DFT results

When monoclinic CdZrSi2O7 (space group C2) (uniaxial ε_[100] = -4.5%, ε_⊥ = 0) is calculated with DFT (PBEsol), the direction-averaged hole mass m_h (harmonic mean) is 2.309 mₑ, the energy difference ΔE with respect to the unstrained lattice is 21.95 meV/atom and the applied uniaxial stress (σ > 0 for tension) is -12.72 GPa.

When monoclinic Ba3Ca3CdAu4 (space group Cm) is calculated with DFT (PBEsol), the reflectivity at 589 nm is 58.40 %, the refractive index at 589 nm is 1.447, the k at 589 nm is 2.815, the refractive index at 193 nm is 0.867 and the k at 193 nm is 1.434.

When Zr3PdSi3 (space group C2/m) (+1.5% biaxial strain in the (001) plane) is calculated with DFT (PBEsol), the density of states within about 0.4 eV of the Fermi energy is 0.459 states/eV per atom, the energy difference ΔE with respect to the unstrained lattice is 6.918 meV/atom and the mean in-plane stress σ_∥ (positive = tensile) is 4.262 GPa.

When orthorhombic magnesium tetraboride (MgB4) (space group Pnma) ((100) plane strained biaxially by +2.4%) is calculated with r2SCAN meta-GGA, the calculated energy band gap is 0.42 eV.

When orthorhombic TlCrO2Cl2 (space group Pmm2) (in the ferromagnetic phase) is calculated with rVV10, the cell volume per atom is 18.6 Å^3/atom.

We ran r2SCAN meta-GGA on RhNi2Cu5 (space group C2/m) and found that its density of states within about 0.2 eV of the Fermi energy is 1.004 states/eV per atom.

When Co2Cu5Ni5 (space group C2/m) (+1.5% biaxial strain in the (001) plane) is calculated with r2SCAN meta-GGA, the spin polarisation in the vicinity of the Fermi level is -60.31 %, the max. atomic spin moment m_s is 2.046 Bohr magnetons, the energy difference ΔE with respect to the unstrained lattice is 2.964 meV/atom and the mean in-plane stress σ_∥ (positive = tensile) is 2.790 GPa.

When monoclinic InGa4P5 (space group Cm) (at the lattice parameters of InGa4As5) is calculated with DFT (PBEsol), the effective mass of electrons is 0.04 mₑ.